First-principles data

trigonal Cr₂S₃Se [No. 156] (at 4 GPa) was studied in r2SCAN+D3(BJ) (remark: doubtful: the gap is so narrow that the bands may be crossed or inverted), where its calculated band gap equals 0.1 eV.